F-terminated m-HfO2(-111) (18.3 F nm⁻²), reaction Hf* + 4 F* + N2H4(g) → Hf vacancy + HfF4(N2H4)(g) at a top Hf atom (originally bonded to 6 F; already out on the surface, 6.3 Å from its lattice site), rebuilt surface structure, A_cell = 1.31 nm²
functional: rev-vdW-DF2//r²SCAN+rVV10
remark: not checked against measurements; the surface has many rebuilt forms, and lower ones may exist; the surface is metastable, as it has a lower form
total reaction energy per atom removed: 1.02 eV